DFT-PBEsol run on monoclinic In4NPAs2 (Cm), +1.6% biaxial strain in the (001) plane finished: volume = 24.2 Å³ per atom
PET-OMat-S (machine-learned potential) run on cubic BaTiO3 (Pm-3m), +0.8% biaxial strain in the (001) plane finished: energy relative to the unstrained cell = 1.536 meV/atom, mean in-plane stress, positive in tension = 2.313 GPa
PET-OMAD-S (machine-learned potential) run on La-123 (La-123), -1.5% biaxial strain in the (001) plane finished: volume = 13.4 Å³ per atom
PBE0@PBE run on GeSiN2O (Cc), +3% biaxial strain in the (001) plane finished: calculated band gap = 5.40 eV
r²SCAN+rVV10 run on monoclinic platinum molybdenum selenide (PtMoSe4) (P2/m) (remark: doubtful: it includes the strain energy of another functional's geometry) finished: formation energy = -0.32 eV per atom
vdW-DF run on orthorhombic Ru4IrCu3Al6 intermetallic (Amm2), +1.5% biaxial strain in the (001) plane, other dimensions held finished: density of states within about 0.4 eV of the Fermi level = 0.503 states/eV per atom
DFT-PBE run on Ba2ZrTiO6 (Fm-3m) finished: density = 6.048 g/cm³, mean distance to the nearest neighbour = 2.197 Å, lattice constant a = 8.242 Å, mean distance from the Ba site to its 12 nearest neighbours = 2.914 Å
rVV10 run on monoclinic SnPb3Se2Te2 (Pm) finished: lowest optical phonon at the zone centre (negative if imaginary) = 23.38 cm⁻¹